[DFT (PBEsol)] PdCu2 (space group I4/mmm), wavelength: 850, thickness: 10: CIELAB b* = 4, C*_ab = 4, solar absorptivity of a planar surface = 32 %, light transmittance τ_v of a layer of thickness 10 nm under daylight illumination = 28 %, hyperbolic bandwidth = 0.00 eV, absolute reflectance anisotropy between polarizations at 850 nm = 2 points
[DFT (r2SCAN)] hexagonal HfZr2Ti (space group P-6m2): ΔE_f = 0.06 eV/atom
[DFT (PBE)] tetragonal Li8Pb5 (space group I4/mmm): ΔE_f = -0.29 eV/atom
[DFT (r2SCAN)] monoclinic LaBiGeO5 (space group Cc): ΔE_f = -2.30 eV/atom